Relaxed structures from a DFT study of these cases:
- solid Ga(thd)3; molecular crystal, hypothetical packing copied from the Sc analogue, an ordered model of a disordered crystal
- gaseous Ga(thd)3; hypothetical packing copied from the Sc analogue, an ordered model of a disordered crystal

They can include metastable forms, forms that only their symmetry keeps from distorting, and reference structures, such as a clean host or a free molecule. Many lattices were held, and may come from another functional.

The crystal (GaC33H57O6), relaxed in rev-vdW-DF2 with the lattice free:
{"group": "C2/c", "cell": {"a": 20.165, "b": 17.214, "c": 22.594, "beta": 113.13}, "sites": [["C", "4e", 0, 0.1391, 0.75], ["C", "4e", 0, 0.3558, 0.25], ["C", "8f", 0.0108, 0.0965, 0.3933], ["C", "8f", 0.0128, 0.4064, 0.8934], ["C", "8f", 0.046, 0.1307, 0.1583], ["C", "8f", 0.0496, 0.101, 0.7303], ["C", "8f", 0.0537, 0.4364, 0.649], ["C", "8f", 0.0545, 0.3939, 0.301], ["C", "8f", 0.0654, 0.3764, 0.8736], ["C", "8f", 0.072, 0.0632, 0.3885], ["C", "8f", 0.0962, 0.2348, 0.7131], ["C", "8f", 0.0985, 0.4341, 0.5574], ["C", "8f", 0.1004, 0.1198, 0.6469], ["C", "8f", 0.1013, 0.1699, 0.0779], ["C", "8f", 0.1056, 0.1465, 0.7137], ["C", "8f", 0.1058, 0.2606, 0.3493], ["C", "8f", 0.1078, 0.172, 0.1478], ["C", "8f", 0.1092, 0.2574, 0.1684], ["C", "8f", 0.1122, 0.4617, 0.6256], ["C", "8f", 0.1131, 0.3754, 0.4191], ["C", "8f", 0.1138, 0.4488, 0.1283], ["C", "8f", 0.1142, 0.349, 0.3544], ["C", "8f", 0.1257, 0.2505, 0.9138], ["C", "8f", 0.1263, 0.0479, 0.5113], ["C", "8f", 0.1333, 0.0578, 0.9374], ["C", "8f", 0.1338, 0.0308, 0.4477], ["C", "8f", 0.1347, 0.3392, 0.9217], ["C", "8f", 0.1506, 0.3608, 0.9919], ["C", "8f", 0.1783, 0.1321, 0.1917], ["C", "8f", 0.1805, 0.1243, 0.7648], ["C", "8f", 0.1853, 0.4303, 0.6726], ["C", "8f", 0.1866, 0.3725, 0.3511], ["C", "8f", 0.1979, 0.3655, 0.9045], ["C", "8f", 0.2055, 0.0646, 0.4502], ["Ga", "4e", 0, 0.0549, 0.25], ["Ga", "4e", 0, 0.4502, 0.75], ["H", "4e", 0, 0.2022, 0.75], ["H", "4e", 0, 0.2926, 0.25], ["H", "8f", 0.0089, 0.0993, 0.4406], ["H", "8f", 0.0227, 0.4033, 0.9442], ["H", "8f", 0.0436, 0.2534, 0.6769], ["H", "8f", 0.0478, 0.1361, 0.6091], ["H", "8f", 0.0499, 0.4603, 0.5207], ["H", "8f", 0.0517, 0.199, 0.0449], ["H", "8f", 0.0555, 0.2415, 0.3531], ["H", "8f", 0.0592, 0.2878, 0.1381], ["H", "8f", 0.0617, 0.3591, 0.4223], ["H", "8f", 0.0625, 0.4239, 0.0945], ["H", "8f", 0.0775, 0.0213, 0.5134], ["H", "8f", 0.0816, 0.2298, 0.927], ["H", "8f", 0.0819, 0.0835, 0.9341], ["H", "8f", 0.0932, 0.3703, 0.5533], ["H", "8f", 0.1012, 0.2585, 0.76], ["H", "8f", 0.102, 0.1102, 0.0608], ["H", "8f", 0.1064, 0.0564, 0.6454], ["H", "8f", 0.1065, 0.2367, 0.3044], ["H", "8f", 0.1097, 0.338, 0.0082], ["H", "8f", 0.1138, 0.2326, 0.8639], ["H", "8f", 0.1151, 0.262, 0.2187], ["H", "8f", 0.1193, 0.4388, 0.4248], ["H", "8f", 0.123, 0.4287, 0.1772], ["H", "8f", 0.1246, 0.1108, 0.5196], ["H", "8f", 0.1384, 0.2624, 0.7007], ["H", "8f", 0.1405, 0.0713, 0.8926], ["H", "8f", 0.1432, 0.148, 0.6357], ["H", "8f", 0.1445, 0.4507, 0.5455], ["H", "8f", 0.1474, 0.2011, 0.0746], ["H", "8f", 0.1509, 0.2337, 0.3895], ["H", "8f", 0.1539, 0.4243, 0.999], ["H", "8f", 0.1549, 0.2873, 0.1633], ["H", "8f", 0.1571, 0.3469, 0.4591], ["H", "8f", 0.1577, 0.4267, 0.1154], ["H", "8f", 0.1732, 0.0239, 0.5516], ["H", "8f", 0.1759, 0.2215, 0.9456], ["H", "8f", 0.1773, 0.0849, 0.9782], ["H", "8f", 0.1806, 0.0715, 0.1767], ["H", "8f", 0.1826, 0.1315, 0.2417], ["H", "8f", 0.1862, 0.1434, 0.8132], ["H", "8f", 0.1875, 0.3665, 0.6699], ["H", "8f", 0.1878, 0.3508, 0.8544], ["H", "8f", 0.1888, 0.0611, 0.7658], ["H", "8f", 0.189, 0.3535, 0.3053], ["H", "8f", 0.194, 0.4359, 0.3548], ["H", "8f", 0.1951, 0.4467, 0.7223], ["H", "8f", 0.203, 0.3357, 0.0235], ["H", "8f", 0.2059, 0.4289, 0.9101], ["H", "8f", 0.2087, 0.1276, 0.4599], ["H", "8f", 0.2111, 0.055, 0.4043], ["H", "8f", 0.223, 0.153, 0.7534], ["H", "8f", 0.225, 0.1635, 0.1897], ["H", "8f", 0.229, 0.4544, 0.6603], ["H", "8f", 0.2315, 0.3447, 0.3908], ["H", "8f", 0.2479, 0.3366, 0.9366], ["H", "8f", 0.2492, 0.4636, 0.5108], ["O", "8f", 0.0504, 0.1315, 0.217], ["O", "8f", 0.0538, 0.0269, 0.7253], ["O", "8f", 0.0589, 0.3739, 0.8145], ["O", "8f", 0.0602, 0.4682, 0.3083], ["O", "8f", 0.0705, 0.4472, 0.7095], ["O", "8f", 0.0809, 0.0556, 0.3354]]}

A free molecule (33 C, 1 Ga, 57 H and 6 O atoms), relaxed in rev-vdW-DF2:
97
pbc="F F F"
H -4.091 -0.526 -1.726
H 2.306 2.942 2.454
H 2.243 -3.035 -0.914
H -4.233 3.237 -1.224
H -3.79 3.983 -2.784
H -2.539 3.7 -1.535
H -2.406 2.7 -4.481
H -1.863 1.035 -4.132
H -1.145 2.405 -3.242
H -5.272 1.262 -2.509
H -4.299 0.39 -3.729
H -4.8 2.069 -4.021
H -4.433 -3.183 2.04
H -4.667 -1.422 1.864
H -3.076 -2.06 2.361
H -2.994 -4.464 0.388
H -1.629 -3.346 0.695
H -2.205 -3.617 -0.971
H -5.234 -3.563 -0.303
H -4.496 -2.731 -1.689
H -5.508 -1.821 -0.53
H -1.181 4.09 3.432
H -1.578 3.281 4.972
H -2.078 2.548 3.418
H 1.297 4.117 4.129
H 0.824 3.313 5.642
H 2.093 2.596 4.628
H -0.418 1.123 5.632
H 0.809 0.39 4.562
H -0.908 0.374 4.079
H 3.795 4.047 -1.78
H 2.331 4.584 -0.912
H 2.242 3.189 -2.021
H 4.921 1.856 -1.173
H 3.374 0.984 -1.407
H 4.264 0.83 0.132
H 5.041 3.823 0.381
H 4.422 2.831 1.72
H 3.622 4.374 1.299
H -0.438 -2.736 -4.675
H -0.837 -3.325 -3.039
H -1.143 -1.619 -3.465
H 1.907 -3.587 -4.39
H 1.558 -4.163 -2.744
H 2.934 -3.059 -3.039
H 1.529 -1.194 -5.052
H 2.507 -0.617 -3.674
H 0.834 -0.032 -3.878
H 1.943 -3.505 3.636
H 0.722 -3.753 2.358
H 0.806 -2.188 3.21
H 3.888 -1.933 3.269
H 2.785 -0.603 2.796
H 4.107 -1.101 1.706
H 3.798 -4.134 2.064
H 3.987 -3.341 0.484
H 2.612 -4.447 0.778
O -1.57 1.483 -0.916
O -1.752 -0.833 0.613
O -0.568 1.41 1.788
O 1.168 1.623 -0.375
O 0.072 -0.601 -1.542
O 0.938 -0.766 1.13
C -3.213 -0.225 -1.166
C 1.59 2.422 1.827
C 1.617 -2.188 -0.659
C -2.616 1.004 -1.494
C -2.782 -1.063 -0.123
C 0.371 2.035 2.41
C 1.919 2.231 0.475
C 0.874 -1.593 -1.694
C 1.608 -1.766 0.682
C -3.449 3.293 -1.996
C -2.076 2.018 -3.681
C -4.46 1.366 -3.245
C -3.949 -2.246 1.721
C -2.523 -3.517 0.079
C -4.759 -2.623 -0.625
C -1.282 3.11 3.925
C 1.134 3.135 4.601
C -0.13 0.967 4.58
C 2.875 3.701 -1.282
C 3.993 1.527 -0.679
C 4.122 3.485 0.885
C -0.453 -2.462 -3.608
C 1.897 -3.293 -3.328
C 1.491 -0.906 -3.989
C 1.407 -3.016 2.807
C 3.355 -1.466 2.425
C 3.247 -3.669 1.231
C -3.176 1.903 -2.604
C -3.525 -2.355 0.242
C 0.047 2.331 3.88
C 3.234 2.749 -0.123
C 0.969 -2.088 -3.145
C 2.418 -2.496 1.764
Ga -0.303 0.41 0.123

A free molecule (33 C, 1 Ga, 57 H and 6 O atoms), relaxed in rev-vdW-DF2:
97
pbc="F F F"
H -4.299 0.875 0.877
H 3.987 1.995 0.368
H 0.386 -3.565 -1.547
H -1.759 4.348 -0.477
H -3.021 4.464 0.779
H -3.347 5.077 -0.865
H -3.63 3.468 -2.809
H -3.497 1.706 -2.551
H -2.041 2.73 -2.436
H -5.389 3.656 -1.016
H -5.126 2.991 0.612
H -5.331 1.895 -0.786
H -3.408 -3.291 2.621
H -1.855 -2.696 1.954
H -3.323 -2.697 0.939
H -5.263 -1.68 3.131
H -5.234 -1.077 1.459
H -5.094 0.064 2.829
H -3.211 -1.677 4.568
H -2.974 0.068 4.279
H -1.654 -1.077 3.919
H 2.095 4.085 2.931
H 2.432 3.363 4.528
H 0.976 2.872 3.61
H 4.437 3.362 2.145
H 4.702 2.676 3.763
H 4.946 1.658 2.328
H 3.153 0.936 4.72
H 3.32 -0.076 3.259
H 1.698 0.427 3.805
H 3.093 2.766 -4.095
H 2.568 3.677 -2.654
H 1.509 2.415 -3.339
H 3.73 0.317 -3.911
H 2.152 -0.049 -3.146
H 3.671 -0.518 -2.334
H 5.218 2.096 -2.951
H 5.212 1.283 -1.37
H 4.761 3.009 -1.496
H -3.744 -2.304 -3.209
H -3.283 -2.797 -1.557
H -3.292 -1.066 -1.995
H -0.29 -3.722 -3.673
H -2 -3.852 -4.141
H -1.495 -4.352 -2.511
H -2.007 -1.437 -4.831
H -0.306 -1.246 -4.324
H -1.556 -0.161 -3.657
H 4.338 -3.18 0.829
H 3.577 -1.558 0.856
H 3.846 -2.397 -0.697
H 2.981 -5.201 0.212
H 2.449 -4.447 -1.307
H 1.245 -5.085 -0.149
H 2.606 -4.089 2.433
H 0.865 -3.902 2.09
H 1.842 -2.471 2.515
O -1.311 1.92 -0.137
O -1.261 -0.282 1.566
O 0.949 1.418 1.585
O 1.165 1.172 -1.179
O -0.974 -0.55 -1.236
O 1.151 -1.085 0.527
C -3.217 0.848 0.812
C 2.937 1.734 0.309
C 0.279 -2.575 -1.117
C -2.584 1.83 0.03
C -2.539 -0.129 1.559
C 2.2 1.708 1.506
C 2.391 1.5 -0.964
C -0.716 -1.738 -1.651
C 1.145 -2.223 -0.067
C -2.84 4.284 -0.293
C -3.118 2.688 -2.223
C -4.891 2.849 -0.455
C -2.943 -2.54 1.962
C -4.804 -0.934 2.463
C -2.744 -0.939 3.896
C 2.033 3.157 3.522
C 4.316 2.454 2.756
C 2.746 0.747 3.714
C 2.554 2.687 -3.138
C 3.19 0.258 -2.952
C 4.686 2.027 -1.989
C -3.072 -2.078 -2.366
C -1.322 -3.61 -3.306
C -1.352 -1.192 -3.98
C 3.572 -2.541 0.362
C 2.208 -4.558 -0.238
C 1.853 -3.428 1.975
C -3.383 2.906 -0.718
C -3.284 -1.121 2.464
C 2.848 2.029 2.859
C 3.229 1.628 -2.244
C -1.603 -2.183 -2.824
C 2.188 -3.208 0.485
Ga -0.05 0.459 0.199
